{"compound": "V_O + H near the interface of a-HfO2 on a-In3GaZn2O8", "system": "0.5 Å from interface 2 on the amorphous In3GaZn2O8 side", "method": "HISS", "remark": "one site in one model; the glass itself may hold the carrier; the passivant doesn't stay bonded at the defect; includes a wider rearrangement of the stack; the same calculation in HSE06 missed its lab check", "Et − Ev (+3/+1), a-In3GaZn2O8 [eV]": 3.15}
{"compound": "indium vacancy with 3 incorporated hydrogen atoms near the interface of amorphous Al2O3 on amorphous In3GaZn2O8", "system": "2.3 Å from interface 1 on the amorphous In3GaZn2O8 side", "method": "HISS", "remark": "one site in one model; the glass itself may hold the carrier; the same calculation in HSE06 missed its lab check", "Et − Ev (+4/+3), a-In3GaZn2O8 [eV]": 0.85}